DFT (PBEsol) gives the zirconium chloride ZrCl₃ (P6₃/mcm, hexagonal) (under biaxial strain of +2% in the (11-20) plane) (remark: doubtful) a DOS within ~0.2 eV of E_F of 0.425 states/eV per atom.